First-principles data

Calculations on triclinic Mn3Na2O7 in P-1 with r²SCAN+U (remark: without scattering by spins) yield a directionally averaged isotopically pure lattice thermal conductivity κ_lat at room temperature from the Boltzmann transport equation with r²SCAN+U of 7.93 W/mK.